At the linear response in PBEsol level, Ti$_3$HgC (space group Pm-3m, No. 221) shows an electron-phonon coupling constant of 0.30.

According to phonons alone in r2SCAN, at 300 K, Pt2InSb (space group Pmma) has an electron λ$_{mfp}$ (300 K, r2SCAN) of 12.4 nm.

At the r²SCAN level, Cs$_3$In$_4$Ga$_4$Sn (space group I-4m2, No. 119) shows a net magnetic moment μ of 0.0 μ_B/atom.

According to r2SCAN+rVV10, InAlS$_3$ (space group Cmc2$_1$, No. 36) has a volume per atom of 22 Å3/atom.

At the r2SCAN+D4, averaged at 300 K level, BiIBrCl (space group Pnma, No. 62) shows an average hole effective mass of 1.78 m_0.

At the HSE level, Ba2CuO2Br (space group R-3m) shows a computed band-gap energy of 3.9 eV.

At the r2SCAN+rVV10 level, CsK$_2$OI (space group P4/mmm, No. 123) shows a volume per atom of 33 Å3/atom.

At the r2SCAN+rVV10 level, Au$_2$TlP$_2$ (space group Cmcm, No. 63) shows a hyperbolic window width ΔE of 0.00 eV, a chroma of 6, a CIE 1976 lightness (L*) of 69, an a* (+ red, − green) of 0.00, a b* of -6 and a lowest plasma energy E$_p$ over electric-field directions of 3.46 eV.